hybrid DFT (HSE06) run on Cd3BeSeTe3 [Pmm2], on the lattice of Hg3BeSeTe3 finished: calculated band gap = 1.78 eV
RS-DDH run on Pb₅SrTe₆ [#12], at 4.5 GPa finished: calculated band gap = 1.22 eV
revM06 run on Tl₂Te₅ [#87] finished: calculated band gap = 2.04 eV
DFT (LDA) run on Sb₃AlNAs₃ [#8], -1.5% biaxial strain in the (001) plane finished: calculated band gap = 0.00 eV